At the r²SCAN+rVV10 level, the (001) surface of Fe5Sn [Cmmm] shows a surface energy of 2.0 J m⁻². At the r²SCAN level, Sc5TaC4 [C2/m] shows a net magnetization of 0.0 μ_B/atom. At the HSE level, Ca6OS5 [C2/m, No. 12] shows a theoretical energy band gap of 3.5 eV. At the a photodiode's simulation (drift-diffusion, with HSE06's gap and AMSET on r²SCAN's bands) level, ordered ZnSe0.2S0.8 [I-4m2, No. 119] (remark: for evenly absorbed light, since the calculation absorbs none) shows a photodetector bandwidth of 15.62 GHz and a photocurrent density at saturation of 4499.0 A/cm². At the perturbation theory (r²SCAN) level, CuBe2GaTe4 [I-4, No. 82] (temperature: 600, bands: hse06, carriers: holes, doping: 19) shows an ε∞ used in AMSET of 8.6. At the r²SCAN+rVV10 level, In3TeSe3 [R-3, No. 148] shows a shear modulus G of 15 GPa and an elastic modulus (E) of 40 GPa. According to derived from AMSET without the carriers' screening of phonons (r²SCAN's bands fitted to HSE06's, with spin-orbit coupling), and from the phonons' Boltzmann equation (r²SCAN), Ba4PdO6 [R-3c] has a ZT_max (p-type, T = 900 K, κph scaled from 300 K) of 0.104. At the HSE level, KTlSe [P21/m] shows a volume per atom of 36 Å3/atom.